Calculations on the (10-10) face of 2H-SiC (8.0 Å layer with hydrogen surface passivation) with WC yield an ionization potential of 4.95 eV.